Computed values

Calculations on Ti on Si's site at the C core of the Lomer edge dislocation in SiC in F-43m (Burgers vector 1/2⟨110⟩, line along ⟨110⟩, glide plane (001), core structure: 5/7 ring, one defect per 12.3 Å of line) with HSE06 on r2SCAN geometries (remark: not checked against measurements; the crystal between the cell's cores is strongly sheared) yield a most stable charge state (at the core, Fermi level at mid-gap) of 0.00 e and a most stable charge state (in the bulk, Fermi level at mid-gap) of 0.00 e.
With binary-encounter-Bethe (BEB) theory on G0W0 levels//ωB97X-D3(BJ), we obtain for gaseous BH(PH3) (name: hydrido(phosphine)boron) (remark: not checked against measurements) a total electron-impact ionization cross section at 8 eV of 0.113 Å², a total electron-impact ionization cross section at 10 eV of 0.784 Å², a total electron-impact ionization cross section at 12 eV of 1.37 Å², a total electron-impact ionization cross section at 15 eV of 2.25 Å², a total electron-impact ionization cross section at 20 eV of 4.18 Å² and a total electron-impact ionization cross section at 30 eV of 6.59 Å².
Calculations on N on O's site in amorphous InGaZnO4 of low density (4.75 g/cm³) with HISS (remark: a learned potential made the glass; not checked against measurements, and a related check on crystals missed; a single hole may be bound too weakly) yield a standard deviation over sites of the transition level (+1/0) of 0.55 eV.
With LDA on r2SCAN+rVV10 geometries, we obtain for a free-standing (101) film of 6 cation layers cut from tetragonal (P42/nmc) ZrO2 (indexed on a 3.6 × 3.6 × 5.2 Å cell, with 2 H2O taken up on each face, doped with 2 La for Zr and 1 O vacancy per 45 Å² cell, dopants in the second cation layer) (remark: not checked against measurements; includes a lasting rearrangement of the host; sensitive to the arrangement of H) a change on doping in the vacuum-level step (face near the dopants minus far face) of -0.58 eV.
With r2SCAN with HSE06 band edges, we obtain for the point defect Cr<sub>Al</sub> in Ga<sub>3</sub>AlP<sub>4</sub> in P-43m (an ordered alloy) (remark: this method missed its lab check) a highest stable charge of 1 e.
Calculations on Al on Si's site next to Sn on Si's site in α-quartz SiO2 in P3221 (charge +1, spin 1, about C1 symmetry, nucleus: Si with 4 O at 1.59 to 1.68 Å, 4.39 Å from the atom with the most spin) with r2SCAN on HSE06 geometries (remark: HSE06, which gave the structure, may spread the hole too far) yield a net spin on the atom (in its Voronoi cell) of -0.014 electrons.
With r2SCAN, we obtain for interface diffusion of P along the Rh(111)‖3C-SiC(111) coincidence interface (Si-terminated 3C-SiC) (matched at 4:3 surface cells, rotated by 30°, SiC strained by 0.7% and 0.7%) (remark: this method missed its lab check; an idealized interface) a migration barrier of the pair of substitutional P and a vacancy on Rh sites (along [-101]) of 0.81 eV, a migration barrier of the pair of substitutional P and a vacancy on Rh sites (along [1-21]) of 0.81 eV, a migration barrier of the P interstitial or interstitialcy (along [-101]) of 1.40 eV and a migration barrier of the P interstitial or interstitialcy (along [1-21]) of 1.40 eV.
Calculations on a polar o-phase (Pca21) HfO<sub>2</sub> (011) film with 8 layers of metal ions and vacuum on both sides (polar axis c, 1×2 cell, with 3 × (OH⁻ added on the positive face and H⁺ added on the negative face) per 74 Å² cell) with r2SCAN on r2SCAN+rVV10 geometries (remark: not checked against measurements; it may have no barrier to the lower form; sensitive to the arrangement of H; only metastable) yield a vacuum level at the polarization's positive face minus that at its negative face of 0.16 eV.
With ωB97X-D3(BJ), we obtain for the reactant complex of the gas-phase abstraction Ir(cod)Cp + OH → Ir(cyclo[CH2CH2CHCHCH2CHCHCH])Cp + H2O (doublet; cod: 1,5-cyclooctadiene) a C-H distance (bond that the reaction breaks) of 1.10 Å, a C-H Mayer bond order (bond that the reaction breaks) of 0.93, a O-H distance (bond that the reaction forms) of 2.65 Å and a O-H Mayer bond order (bond that the reaction forms) of 0.00.
Calculations on C trapped at a vacancy of Si in RhSi (rhodium monosilicide) in Pnma (C next to 5 Rh) with r2SCAN (remark: not checked against measurements) yield a binding energy of interstitial C to the vacancy (positive if they attract, without zero-point energy) of 2.06 eV and a binding energy of interstitial C to the vacancy (positive if they attract, with zero-point energy) of 2.11 eV.
With r2SCAN, we obtain for the recoil ejection of As from the surface of pristine In<sub>0.5</sub>Ga<sub>0.5</sub>As(110) (kick along the outward normal to the As atom, which has 2 As-Ga and 1 As-In bonds to the surface and lies 0.18 Å below the highest atom, 1.46 nm² cell at 0 K) (remark: not checked against measurements) a frozen-atom removal energy (to take neutral As far away with every atom frozen) of 5.51 eV.
With RPBE//rev-vdW-DF2, we obtain for BH<sub>3</sub>* decomposition to BH<sub>2</sub>* and H* on the (321) face of molybdenum carrying 1.8 acetylacetonate groups per square nanometer (1.67 nm² cell, acac: acetylacetonate) (remark: the layer has a lower arrangement that the search missed) an activation barrier from the adsorbed reactant of 0.05 eV and a reverse activation barrier from the separately adsorbed products of 0.31 eV.